{"formula": "Zr3RuN4", "sg": "P-6m2, No. 187", "xc": "PBE", "volume per atom [A^3/atom]": 11.6}